Simulation summary

PbTiO<sub>3</sub> (PTO) (P2<sub>1</sub>/m) was studied in DFT-HSE06, where its calculated bandgap equals 4.07 eV.
Within TASK, Mg<sub>4</sub>PbSiO<sub>8</sub> (P3m1) is found to have a calculated bandgap of 3.07 eV.
MgGa<sub>2</sub>SiN<sub>4</sub> (I-42m) (-3% (001) biaxial strain) was studied in DFT-PBEsol, where its calculated bandgap equals 3.01 eV.
TiSiO<sub>4</sub> (titanium orthosilicate) (I-4) was studied in DFT-HSE06, where its calculated bandgap equals 5.88 eV.
HgAu<sub>2</sub>ZnGa (P3m1) was studied in HSE03, where its calculated bandgap equals 0.00 eV.
BaSrAgBi (F-43m) (+3% (111) biaxial strain) was studied in GW (G₀W₀@r²SCAN), where its calculated bandgap equals 0.41 eV.
Within SOGGA, CsCaH2F (P4/mmm) is found to have a calculated bandgap of 2.70 eV.
Within DFT (LDA), half-Heusler ScPtSb (F-43m) is found to have a calculated bandgap of 0.69 eV.
NaAg2BiBr4Cl2 (P1) was studied in DFT-HSE06, where its calculated bandgap equals 3.47 eV.
SnSi<sub>3</sub> (P3m1) was studied in r²SCANh, where its calculated bandgap equals 0.57 eV.
HfNbC<sub>2</sub> (R-3m) (+2% (11-20) biaxial strain) was studied in HSEsol, where its calculated bandgap equals 0.00 eV.
Be<sub>4</sub>SiC<sub>3</sub>N<sub>8</sub> (C2) was studied in DFT-HSE06, where its calculated bandgap equals 4.58 eV.
Within DFT-HSE06, CaBiO<sub>3</sub> (R3) is found to have a calculated bandgap of 3.08 eV.
Within DFT-HSE06, ScInAl<sub>2</sub>N<sub>4</sub> (C2/m) (pressurized to 4 GPa) is found to have a calculated bandgap of 3.21 eV.
Within DFT-HSE06, Cs<sub>3</sub>TaO<sub>2</sub>S<sub>2</sub> (Imm2) (pressurized to 1.5 GPa) is found to have a calculated bandgap of 4.34 eV.
Within B1WC, K<sub>2</sub>PtSb<sub>2</sub> (Cmcm) is found to have a calculated bandgap of 1.44 eV.
Within DFT-PBEsol, Pt4AuCuSn2 (Amm2) is found to have a calculated bandgap of 0.00 eV.
BeZn<sub>2</sub>STe<sub>2</sub> (P6<sub>3</sub>mc) was studied in r²SCAN0, where its calculated bandgap equals 2.45 eV.
Within DD-r²SCANH, AuAlO<sub>2</sub> (Pna2<sub>1</sub>) is found to have a calculated bandgap of 3.98 eV.
Within rVV10, Ag<sub>2</sub>ZnSiO<sub>4</sub> (Pc) (+3% equibiaxial strain in (001), other strain components zero) is found to have a calculated bandgap of 0.48 eV.
InAl<sub>3</sub>Sb<sub>4</sub> (I-42m) was studied in DFT-HSE06, where its calculated bandgap equals 1.58 eV.
Within DFT-HSE06, Cs<sub>4</sub>AgI<sub>3</sub> (Cmmm) is found to have a calculated bandgap of 2.58 eV.
Ti<sub>6</sub>Sc<sub>2</sub>O (P-3m1) was studied in DFT-HSE06, where its calculated bandgap equals 0.00 eV.
Ca4LaB3O10 (Cm) (at 2.5 GPa) was studied in DFT-HSE06, where its calculated bandgap equals 6.19 eV.
Within DFT-HSE06, Zn<sub>4</sub>Se<sub>3</sub>SF<sub>4</sub> (P1) is found to have a calculated bandgap of 2.58 eV.
K<sub>2</sub>CaCl<sub>4</sub> (C2/m) was studied in EV93, where its calculated bandgap equals 5.75 eV.
Within HISS, SbNS<sub>2</sub>Cl<sub>6</sub> (Immm) (pressurized to 1 GPa) is found to have a calculated bandgap of 3.24 eV.
Au<sub>2</sub>TiF<sub>6</sub> (P-31m) (at the lattice parameters of Ag<sub>2</sub>TiF<sub>6</sub>) was studied in r²SCANh, where its calculated bandgap equals 1.84 eV.
Within DFT-HSE06, AuInPd (R-3m) is found to have a calculated bandgap of 0.00 eV.
Pt2Se3Te (P3m1) (at 1 GPa) was studied in DFT (LDA), where its calculated bandgap equals 0.00 eV.
CaZn<sub>2</sub>Ge<sub>2</sub> (C2/m) (at the lattice parameters of SrZn<sub>2</sub>Ge<sub>2</sub>) was studied in DFT-HSE06, where its calculated bandgap equals 0.00 eV.
Within SCAN, MgSnSe<sub>2</sub> (P3m1) is found to have a calculated bandgap of 1.55 eV.